{"formula": "aminated monoclinic HfO2(001), with 3.8 bridging NH2 and 3.8 bridging OH per nm²", "case": "O atom (in CHO2; bonded to C, and to 2 Hf of the surface) of reacted HCOOH (split into CHO2 (on Hf) and H (on N)), coverage 0.95 per nm²", "xc": "HSE06 ΔSCF on r2SCAN+rVV10 geometries", "remark": "its lab check passed, but had no case like this; the surface is metastable, as it has a lower form; other products may be lower", "O 1s core-level binding energy (CLBE, from the surface's pre-adsorption vacuum level, aligned to one measured peak) [eV]": 537.13, "O 1s core-level shift with respect to the substrate line [eV]": 2.44}